First-principles data

Lu$_2$Ni$_2$In [P4/mbm], DFT-r2SCAN optimised crystal structure / HSE06 + Boltzmann transport with a constant mean free path (remark: not checked against measurements) / three-axis average of the transverse orbital MR at a field-mean free path product of 100 T nm: 3.1 % / three-axis average of the transverse orbital MR at a field-mean free path product of 1000 T nm: 75 % / three-axis-averaged longitudinal orbital magnetoresistance at Bλ = 100 T·nm: 0.87 % / three-axis-averaged longitudinal orbital magnetoresistance at Bλ = 1000 T·nm: 11 %